r²SCAN run on hexagonal Hf6CoGa2 (#189) finished: nearest neighbours (Hf–Co) = 2.54 Å, nearest neighbours (Hf–Ga) = 2.88 Å
r²SCAN run on tetragonal HfCo4Zn8 (#139) finished: nearest neighbours (Co–Co) = 2.43 Å, nearest neighbours (Co–Zn) = 2.46 Å, nearest neighbours (Hf–Zn) = 2.87 Å
r2SCAN+U run on triclinic CuMn7(PO4)12 (#1) finished: nearest neighbours (P–O) = 1.51 Å, nearest neighbours (Mn–O) = 1.85 Å, nearest neighbours (Cu–O) = 1.89 Å
r2SCAN+rVV10 run on monoclinic NaTlInCl3 (#11) finished: nearest neighbours (In–Cl) = 2.68 Å, nearest neighbours (Na–Cl) = 2.71 Å, nearest neighbours (Tl–Cl) = 3.04 Å
r2SCAN+rVV10 run on orthorhombic Ca5Si2Te2 (#64) finished: nearest neighbours (Si–Si) = 2.53 Å, nearest neighbours (Ca–Si) = 3.06 Å, nearest neighbours (Ca–Te) = 3.18 Å
r²SCAN run on monoclinic Na2Cd2OsO6 (#12) finished: nearest neighbours (Os–O) = 1.92 Å, nearest neighbours (Cd–O) = 2.27 Å, nearest neighbours (Na–O) = 2.35 Å
r²SCAN run on monoclinic Ac2MgRhO6 (#14) finished: nearest neighbours (Rh–O) = 1.97 Å, nearest neighbours (Mg–O) = 2.03 Å, nearest neighbours (Ac–O) = 2.56 Å
r²SCAN run on cubic FeCoIrZn (#216) finished: nearest neighbours (Co–Zn) = 2.54 Å, nearest neighbours (Fe–Co) = 2.54 Å, nearest neighbours (Fe–Ir) = 2.54 Å
r2SCAN+U+rVV10 run on rhombohedral Tl3MnIn3Cl8 (#166) finished: nearest neighbours (Mn–Cl) = 2.57 Å, nearest neighbours (In–Cl) = 3.12 Å, nearest neighbours (Tl–Cl) = 3.14 Å
r2SCAN+rVV10 run on orthorhombic K2ZrAs2 (#72) finished: nearest neighbours (Zr–As) = 2.61 Å, nearest neighbours (K–As) = 3.30 Å
r2SCAN+rVV10 run on triclinic C12H12BiI3N2 (#2) finished: nearest neighbours (H–C) = 1.08 Å, nearest neighbours (N–C) = 1.34 Å, nearest neighbours (C–C) = 1.38 Å, nearest neighbours (N–Bi) = 2.54 Å, nearest neighbours (H–I) = 2.91 Å, nearest neighbours (Bi–I) = 2.92 Å
r²SCAN run on rhombohedral Yb3ScO6 (#148) finished: nearest neighbours (Sc–O) = 2.09 Å, nearest neighbours (Yb–O) = 2.18 Å
r²SCAN run on tetragonal CuAuF4 (#140) finished: nearest neighbours (Au–F) = 2.02 Å, nearest neighbours (Cu–F) = 2.25 Å
r²SCAN run on C49 hafnium disilicide finished: nearest neighbours (Si–Si) = 2.39 Å, nearest neighbours (Hf–Si) = 2.69 Å
r2SCAN+rVV10 run on monoclinic Cs4AgI2Cl (#10) finished: nearest neighbours (Cs–Cl) = 3.55 Å, nearest neighbours (Cs–Ag) = 3.67 Å, nearest neighbours (Cs–I) = 3.76 Å
r2SCAN+rVV10 run on tetragonal Cs2TcI5Cl (#107) finished: nearest neighbours (Tc–Cl) = 2.38 Å, nearest neighbours (Tc–I) = 2.73 Å, nearest neighbours (Cs–I) = 3.97 Å
r2SCAN+rVV10 run on triclinic C12H7Br3O (#2) finished: nearest neighbours (C–H) = 1.08 Å, nearest neighbours (C–O) = 1.36 Å, nearest neighbours (C–C) = 1.39 Å, nearest neighbours (C–Br) = 1.89 Å
r2SCAN+U run on monoclinic Rb3NpGe2O8 (#12) finished: nearest neighbours (Ge–O) = 1.70 Å, nearest neighbours (Np–O) = 2.09 Å, nearest neighbours (Rb–O) = 2.73 Å
r2SCAN+U+rVV10 run on tetragonal Cs2WI2Cl4 (#139) finished: nearest neighbours (W–Cl) = 2.39 Å, nearest neighbours (W–I) = 2.80 Å, nearest neighbours (Cs–Cl) = 3.77 Å
r²SCAN run on tetragonal Zr4NbIn3 (#140) finished: nearest neighbours (In–In) = 2.77 Å, nearest neighbours (Nb–Nb) = 2.77 Å, nearest neighbours (Nb–In) = 2.93 Å, nearest neighbours (Zr–In) = 2.98 Å
r²SCAN run on rhombohedral Li2AgPuCl6 (#146) finished: nearest neighbours (Li–Cl) = 2.48 Å, nearest neighbours (Ag–Cl) = 2.66 Å, nearest neighbours (Pu–Cl) = 2.72 Å
r²SCAN run on tetragonal GdNi2As2 (#139) finished: nearest neighbours (Ni–As) = 2.34 Å, nearest neighbours (Gd–As) = 3.13 Å
r²SCAN run on CaB6 (Pm-3m) finished: nearest neighbours (B–B) = 1.67 Å, nearest neighbours (Ca–B) = 3.04 Å
r²SCAN run on rhombohedral Sc2Mg3Ag3 (#160) finished: nearest neighbours (Mg–Ag) = 2.80 Å, nearest neighbours (Sc–Ag) = 2.85 Å, nearest neighbours (Mg–Mg) = 2.96 Å
r2SCAN+U run on MnSb4O12 (P1) finished: nearest neighbours (Mn–O) = 1.86 Å, nearest neighbours (Sb–O) = 1.88 Å
r2SCAN+rVV10 run on trigonal InGaHfCl6 (#149) finished: nearest neighbours (Hf–Cl) = 2.46 Å, nearest neighbours (Ga–Cl) = 2.93 Å, nearest neighbours (In–Cl) = 3.13 Å
r²SCAN run on cubic CoRh5S8 (#216) finished: nearest neighbours (Co–S) = 2.26 Å, nearest neighbours (Rh–S) = 2.30 Å
r²SCAN run on tetragonal Hf4FeNi (#97) finished: nearest neighbours (Hf–Fe) = 2.70 Å, nearest neighbours (Hf–Ni) = 2.70 Å
r²SCAN run on orthorhombic La5CoSi2 (#55) finished: nearest neighbours (La–Co) = 2.54 Å, nearest neighbours (La–Si) = 3.16 Å
r²SCAN run on monoclinic Tl3BiSc2S6 (#12) finished: nearest neighbours (Sc–S) = 2.61 Å, nearest neighbours (Bi–S) = 2.79 Å, nearest neighbours (Tl–S) = 3.12 Å
r2SCAN+rVV10 run on triclinic C16H28Cl2N4NiO8 (#2) finished: nearest neighbours (H–C) = 1.08 Å, nearest neighbours (N–C) = 1.28 Å, nearest neighbours (O–Cl) = 1.45 Å, nearest neighbours (N–Ni) = 1.87 Å
r²SCAN run on tetragonal U2Tc3Si5 (#128) finished: nearest neighbours (Tc–Si) = 2.46 Å, nearest neighbours (U–Si) = 2.91 Å